[r2SCAN+rVV10] rhombohedral TlCaBr3 (R3c): volume = 34 Å³/atom
[r2SCAN+rVV10] Ba2CdSb2 (Ibam): volume = 38 Å³/atom
[r²SCAN] trigonal Hf2Ti3Os (P3112): volume = 18 Å³/atom
[PBE] rhombohedral Na3TaS4 (R3c): volume = 24 Å³/atom
[HSE06] monoclinic Hg2HfF8 (Cc): volume = 13 Å³/atom
[HSE06] rhombohedral Ni2O3 (R-3): volume = 9 Å³/atom
[PBE] tetragonal Cr2SnO6 (P42/mnm): volume = 11 Å³/atom
[r2SCAN+rVV10] monoclinic AlHSe (P21/m): volume = 17 Å³/atom